{"formula": "interstitial H near the interface of amorphous SiO2 on amorphous InGaZnO4", "case": "0.6 Å into the amorphous InGaZnO4 from interface 2, bonded to 1 O at charge +1, bonded to 1 O at charge -1", "xc": "r2SCAN", "remark": "one site in one model; shallow levels aren't counted; its depth differs with its charge", "stable charge state q for any EF in the a-InGaZnO₄ gap [e]": 1}
{"formula": "V_O with added Cl near the a-Al₂O₃/a-InGaZnO₄ interface", "case": "depth in a-Al₂O₃ = 0.6 Å, relative to interface 1", "xc": "HISS", "remark": "one site in one model; shallow levels aren't counted", "stable charge state q for any EF in the a-InGaZnO₄ gap [e]": 1}
{"formula": "V_O near the a-HfO₂/a-InGaZnO₄ interface", "case": "interface 2, depth 0.1 Å into a-InGaZnO₄, CN(Hf) = 2, CN(In) = 1, CN(Zn) = 1", "xc": "HSE06", "remark": "one site in one model; shallow levels aren't counted; a nearby site is lower; a lower state of another sort isn't counted; a lower structure may be missing", "stable charge state q for any EF in the a-InGaZnO₄ gap [e]": 2}